Simulation summary

Compound; Space group; Case; Functional; Surface energy σ [J/m2]
ScHfRuCo; F-43m; (110) facet, 4.4 Å thin film; MACE-MPA-0 (machine-learned potential); 1.70